Computed values

| crystal | space group | case | method | remark | result |
|---|---|---|---|---|---|
| Fd-3m Si_(1−x)As_x with x = 1.56% (7.7×10²⁰ substitutional As atoms per cm³) | - | periodic array of neutral dopants, at the undoped r2SCAN lattice, no spin-orbit coupling | TASK on r2SCAN geometries | the same calculation in HSE06 missed its lab check | optical mass m_opt of the unperturbed host bands filled to the same electron concentration 0.349 m₀; unscreened plasma energy E_p for an equal density of conduction electrons in the frozen band structure of the undoped crystal 1.75 eV |
| Ti–In pair (neutral atoms, isolated) | - | lowest electronic state found, relative to the separate atoms | scalar-relativistic r2SCAN | not checked against measurements | interatomic potential energy U(r) at r = 0.25 Å 11020.6 eV; interatomic potential energy U(r) at r = 0.3 Å 7165.8 eV; interatomic potential energy U(r) at r = 0.35 Å 4824.2 eV; interatomic potential energy U(r) at r = 0.4 Å 3378.3 eV; interatomic potential energy U(r) at r = 0.45 Å 2442.2 eV; interatomic potential energy U(r) at r = 0.5 Å 1816.4 eV |
| bare tetragonal W2N(001), of the β-Mo2N type | - | etch step Cl2(g) → Cl (on 1 W) + Cl (on 2 W) (Cl2 breaking its Cl-Cl bond), 1.46 nm² cell | r2SCAN+rVV10 | not checked against measurements; the surface is metastable, as it has a lower form | reaction energy with the separated reactants as the zero of energy -6.34 eV |
| non-crystalline In-Ga oxide of metal composition In:Ga = 1:1 | - | O atom (bonded to 3 In and 1 Ga; 2.88 Å from the defect) at an O vacancy holding one H (charge +1; as H on metal; the missing O was bonded to 1 In and 2 Ga; nearest metals Ga at 1.8 Å, In at 2.0 Å, Ga at 2.7 Å, Ga at 3.0 Å and In at 3.2 Å) | DFT-r2SCAN | such values missed their lab check; a learned potential made the glass; the sign means little, as η is near 1 | ¹⁷O quadrupolar coupling constant C_Q 2.46 MHz; EFG asymmetry parameter η 0.96 |
| one Cs atom on free-standing graphene with a six-atom hole (one ring) whose 6 rim atoms each carry one F | - | - | RPBE on r2SCAN+rVV10 geometries | the same calculation in r2SCAN+rVV10 missed its lab check | depth of the deepest binding site below the free-atom energy (positive if bound) 1.32 eV; transition-state energy relative to the isolated atom, for passage through the sheet 1.83 eV; most favourable site energy, adatom on the perfect sheet taken as zero -0.22 eV; energy of the penetration transition state referenced to the adatom on the pristine sheet 2.92 eV |
| orthorhombic (Pca2_1) ZrO₂(111) ferroelectric capacitor with N-terminated WN(0001) electrodes at zero bias | - | 6 cation planes thick, NiAs-type WN strained to fit the film, abrupt single-domain model, polarization counted from cubic fluorite, at the interface that the polarization points toward | r2SCAN+rVV10 | not checked against measurements; an electrode reconstructed; the film reconstructed here | interplanar distance from the film's interfacial cation layer to the nearest electrode plane 2.25 Å; rumpling of the electrode's first atomic plane 0.14 Å; QTAIM charge per unit area on the closer half of the electrode -3.03 e/nm²; Bader atomic charge averaged over the film's outermost O atoms -1.07 e; maximum height of the film's O atoms above its outermost cation plane 0.98 Å |
| H-transfer step from adsorbed CH₃CH₂I to the Cu(111) surface, CH₃CH₂I* → CH₃CHI* + H* | - | - | rev-vdW-DF2 | - | d(C–H) at the transition state for the bond being cleaved 1.63 Å; magnitude of the imaginary vibrational wavenumber at the saddle point, slab kept rigid 917 cm⁻¹; Q_ads^TS (Bader, net) -0.17 e; ZPE correction to the forward barrier -0.20 eV |
| an O vacancy in amorphous InGaZnO4 (cooled at 270 K/ps) | - | 168-atom sample no. 4 | DFT-HSE06 | a learned potential made the glass; not checked against measurements; the RPA puts such levels lower in energy | E_C − ε(+2/0) with each charge state at its lowest-energy site -0.43 eV |
| AlEt3 adsorbed on bare W(110) | - | coverage 0.88 per nm², reacted: split into AlC2H5 (on W) and 2 × C2H5 (on W), 2 Al-C bonds opened | r2SCAN+rVV10 | this method missed its lab check; counts from the monomer, though the vapour can be largely dimers; other products may be lower | reaction energy for chemisorption from the gas, with reaction at the surface (negative = exothermic) -4.15 eV |
| monoclinic ZrO2 | P21/c | Os on Zr's site, net spin 1 μB at charge -3 and 0 μB at charge -4, in a metastable form at charge -4 | DFT-HSE06 | one charge is never the lowest (negative U); it has rearranged away from the named sites | total mass-weighted distortion ΔQ (-3/-4) 1.76 amu^½ Å; largest atom displacement on changing charge state, -3/-4 0.11 Å |
| reaction SiCl* + H* → HCl* + Si* on Si-terminated tetragonal MoSi2(112) precovered with 7.3 Si per nm² | - | 1.24 nm² cell | r2SCAN+rVV10//rev-vdW-DF2 | not checked against measurements; the surface itself rearranges; the layer rearranges into a lower form than its reference; the search may have missed a lower arrangement of the layer | reaction energy with each species adsorbed separately 1.63 eV |
| the reaction SiCl2I* → SiClI* + Cl* on Si-terminated NiSi2(111) | - | - | RPBE//rev-vdW-DF2 | not checked against measurements | reaction energy with each species adsorbed separately -0.08 eV |
| the reaction CH3N(CH)CH* → CH3NCH* + CH* on Ir(111) | - | - | rev-vdW-DF2 | this method missed its lab check | activation energy from the adsorbed reactant 0.89 eV |
| reaction RhO₂(g) + e⁻ → RhO⁺(g) + O(g) + 2e⁻ | - | - | CCSD(T)//ωB97X-D3(BJ) | not checked against measurements; a large triples correction | thermochemical threshold E_th(0 K) 13.33 eV |
| amorphous Si3N4 with 4.3 NH2 and 4.3 NH per nm² | - | reaction Mo(C6H6)2 → Mo(C6H6)* + C6H6, 1.16 nm² cell | rev-vdW-DF2//r2SCAN+rVV10 | r2SCAN+rVV10 missed its lab check on barriers; a lower path may exist; its edge-sharing tetrahedra may be unusually reactive; one patch of a glass that a learned potential made; the saddle may be that of another motion; the slab has a lower form | activation barrier relative to the adsorbed state 2.07 eV |
| gaseous ZrCpCl3⁻ | - | doublet, anion of: trichloro(cyclopentadienyl)zirconium | ωB97X-D3(BJ) | - | Hirshfeld charge of the zirconium atom 0.37 e; Hirshfeld (stockholder) charge of coordinated cyclopentadienyl -0.29 e; per-atom Cl Hirshfeld charge -0.36 e; Hirshfeld spin density on Zr 0.67; Hirshfeld α − β electron population of the cyclopentadienyl ligand 0.18; Hirshfeld ρ_s per Cl atom 0.05 |
| gas-phase ion-pair formation e⁻ + BMe2(NMe3) → BMe(NMe3)⁺ + CH3⁻ + e⁻ | - | - | CCSD(T)//ωB97X-D3(BJ) | not checked against measurements | thermochemical threshold E_th(0 K) 8.90 eV |
| SiGe (F-43m) with B replacing 3.12% of the Si atoms (7.3×10²⁰ cm⁻³) | - | ordered alloy, periodic array of neutral dopants, at the undoped r2SCAN lattice, no spin-orbit coupling | DFT-r2SCAN | the same calculation in HSE06 missed its lab check | optical (conductivity) effective mass of holes 0.318 m₀; bare plasma frequency ω_p 1.78 eV |
| lone copper adatom on a pseudomorphic Pd monolayer film on Mo(110) | - | - | transition-state theory on RPBE with r2SCAN+rVV10's prefactor | not checked against measurements; the added element's arrangement is assumed | Γ_hop per path in the easiest direction at 25 °C 2.9e+08 s⁻¹; Γ_hop per path in the easiest direction at 100 °C 1.8e+09 s⁻¹; Γ_hop per path in the easiest direction at 250 °C 1.4e+10 s⁻¹; Γ_hop per path in the easiest direction at 400 °C 4.3e+10 s⁻¹ |
| pristine TiN(100) | - | reaction HfCpCl3 → Hf(C5H5)Cl2* + Cl* (HfCpCl3 = trichloro(cyclopentadienyl)hafnium), 1.16 nm² cell, gas at 10 Pa | transition-state theory on r2SCAN+rVV10 | this method missed its lab check on sticking probabilities | activation energy for reaction out of the adsorbed state from the Arrhenius equation at 250 °C 0.51 eV; base-10 logarithm of the Arrhenius A factor for reaction from the adsorbed precursor state in s⁻¹ at 250 °C 12.9; common logarithm of the forward reaction rate coefficient (per second, from the adsorbed state) at 250 °C 8.0; log10(k_rev/s⁻¹) at 250 °C 8.5; log10 of the site-normalised forward rate (s⁻¹) at 250 °C, reverse step neglected 4.1 |
| O vacancy with 2 added H atoms near the amorphous HfO₂/amorphous InGaZn₄O₇ interface | - | 2.7 Å into the amorphous InGaZn4O7 from interface 1 | DFT-r2SCAN | one site in one model; includes a wider rearrangement of the stack; a lower structure may be missing; the passivant doesn't stay bonded at the defect; binding against interstitial H probably comes from the glass's unlike sites, not an attraction; not checked against measurements | binding energy (positive if bound) relative to 2 separate atoms of interstitial H 5.8 Å into the amorphous InGaZn₄O₇, Fermi level at mid-gap of amorphous InGaZn₄O₇ 1.08 eV |
| gas-phase dissociation Ti(OEt)4 → Ti(OEt)3 + OEt | - | - | PBE0-D3(BJ)//ωB97X-D3(BJ) | not checked against measurements; a structure keeps a stray imaginary mode | bond dissociation energy (BDE) at 0 K 3.83 eV |
| second transition state for cleavage of the Si–O bond in the SiO₂ cluster model Si(OH)F₂-OSiH₃ by HF₂⁻ in water | - | no further explicit waters, etchant at 1 mol/L, associative path; at this point: Si-O breaks and H transfer | B3LYP-D4/C-PCM | - | Si-O bond distance (bond to the leaving group) 2.275 Å; abs(ν_imag) 112 cm⁻¹ |
| the gas-phase dissociation SiCl3(NEt2)⁺ → SiCl2(NEt2) + Cl⁺ | - | - | ωB97M-V//ωB97X-D3(BJ) | not checked against measurements | fragmentation energy at 0 K 9.44 eV |